Simulation summary

At the r2SCAN meta-GGA level, Hf6GeSb2 (P-62m, hexagonal) shows a bare intraband plasma frequency ħω_p of 1.82 eV, an unscreened plasma energy (minimum over polarisation directions) of 1.76 eV, a lowest plasmon energy ħω_pl of 17.83 eV, a LSPR quality factor −ε′/ε″ (λ = 633 nm) of 0.03, a solar-weighted absorptance of an optically thick sample of 44 % and a luminous transmittance of a 10 nm thick film of 19 %.

According to r2SCAN meta-GGA, CsCl-type ZrZn has a bare intraband plasma frequency ħω_p of 2.04 eV, a lowest plasmon energy ħω_pl of 15.21 eV, a solar-weighted absorptance of an optically thick sample of 45 %, a luminous transmittance of a 10 nm thick film of 17 % and an average interband contribution to Im(ε) in the 800–2500 nm range of 32.

At the r2SCAN+rVV10 level, AlGeTe3 (Cmc21) shows a bare intraband plasma frequency ħω_p of 2.12 eV, an unscreened plasma energy (minimum over polarisation directions) of 1.49 eV, a lowest plasmon energy ħω_pl of 16.50 eV, a solar-weighted absorptance of an optically thick sample of 64 %, a luminous transmittance of a 10 nm thick film of 47 % and a spectral width of the indefinite-permittivity range of 0.00 eV.

At the r2SCAN meta-GGA level, Sc2Pt2In (P4/mbm) shows a bare intraband plasma frequency ħω_p of 4.13 eV, an unscreened plasma energy (minimum over polarisation directions) of 3.71 eV, a lowest plasmon energy ħω_pl of 12.46 eV, a LSPR quality factor −ε′/ε″ (λ = 633 nm) of 0.52, a solar-weighted absorptance of an optically thick sample of 37 % and a luminous transmittance of a 10 nm thick film of 32 %.